Computed values

crystal  system  functional  remark  optical effective mass of the conduction electrons [m_0]  intraband plasma frequency [eV]
anatase TiO2 (I41/amd) with Cl on 3.12% of the O sites (1.8×10²¹ cm⁻³)  periodic array of neutral dopants, at the undoped r2SCAN lattice, site symmetry m, no spin-orbit coupling  r2SCAN meta-GGA  the same calculation in HSE06 missed its lab check  1.35  1.37
SnO2 (P42/mnm) with I on 3.12% of the O sites (1.7×10²¹ cm⁻³)  periodic array of neutral dopants, at the undoped r2SCAN lattice, site symmetry m, no spin-orbit coupling  LAK on r²SCAN geometries  the same calculation in HSE06 missed its lab check; the host is distorted throughout the cell; another form is close in energy, and other methods may prefer it  0.490  2.20
ZnO (P63mc) at a doping level of 2.6×10²¹ cm⁻³ (6.25% substitution of Zn by Mo)  periodic neutral dopants, r2SCAN lattice of the undoped material, dopant site symmetry m, SOC not included  r2SCAN meta-GGA  the same calculation in HSE06 missed its lab check; another form is close in energy, and other methods may prefer it  0.704  2.28